Simulation summary

RaAg6Se4 (I4/mmm) by r2SCAN -> EFG V$_{zz}$ (Ra) -1.07 ×10²¹ V/m², η$_{Q}$(Ra) 0.00
Fe$_{17}$O$_{18}$ (P$\bar{1}$) by r²SCAN+U -> second-order elastic constant C$_{44}$ 66.2 GPa, second-order elastic constant C$_{55}$ 64.6 GPa, second-order elastic constant C$_{66}$ 61.4 GPa, second-order elastic constant C$_{14}$ 1.4 GPa, second-order elastic constant C$_{15}$ -8.9 GPa, second-order elastic constant C$_{16}$ -10.7 GPa
K$_{3}$IrO$_{4}$ (I4/mmm) by r2SCAN -> distance between the nearest iridium and oxygen atoms 1.85 Å, distance between the nearest potassium and oxygen atoms 2.60 Å
LaIr$_{6}$Ge$_{3}$Si (P$\bar{6}$m2) by r2SCAN -> D(E$_{F}$) 0.33 per eV per atom
ZnIn$_{2}$CrCl$_{6}$ (Cm) by r²SCAN+U+rVV10 -> Cr quadrupolar coupling constant C$_{Q}$ (absolute value) 19.8 MHz, maximum chromium nuclear quadrupole resonance (NQR) frequency 9.92 MHz
SrPtCu$_{2}$ (Pmmn) by r2SCAN -> unscreened free-carrier plasma energy ħω_p 3.80 eV, lowest of the three principal unscreened plasma energies 2.35 eV, position of the lowest plasmon resonance 6.82 eV, −ε′/ε″ (633 nm) 0.31, solar energy absorption of an opaque layer 43 %, T$_{vis}$ of a 10 nm film 35 %
Gd$_{2}$CI (P6$_{3}$/mmc) by r2SCAN -> average Bader charge of Gd 1.52 e, average Bader charge of C -2.21 e, average Bader charge of I -0.83 e
Ba$_{2}$Sn$_{2}$Ge (C2/m) by r2SCAN -> theoretical bandgap energy 0.0 eV